First-principles data

Mg2Cd3ZnTe6 (space group C222) / PET-OMAD-S (machine-learned potential) (remark: without LO-TO splitting) / highest optical phonon frequency at Γ 257 cm⁻¹